Simulation summary

Calculations on Cu1 Fe1 Rh2 (Fm-3m) with r²SCAN yield a N(EF) of 0.74 per eV per atom.

With r2SCAN+U+rVV10, we obtain for Ag1 Br8 Cs3 Mn2 (P-3m1) an energy above the convex hull of 57 meV per atom and a volumetric mass density of 4.13 g/cc.

Calculations on C18H18Cl2N2 (P21/c) with r2SCAN+rVV10 yield an energy above the convex hull of 238 meV per atom, an E_coh per atom of 4.88 eV per atom and a volumetric mass density of 1.41 g/cc.

Calculations on Ra4PbF10 (R-3m) with r2SCAN shifted to the HSE06 gap+SOC yield an energy at which direct absorption first reaches 1 per micrometre of 5.91 eV, a calculated blueshift of the absorption onset from the bandgap of 0.03 eV, an energy at which direct absorption first reaches 10 per micrometre of 5.94 eV, a coefficient of direct absorption for 589 nm light of 0.00 per μm and a theoretical maximum power conversion efficiency of a 0.5 μm thick solar cell from direct absorption of 0.0 %.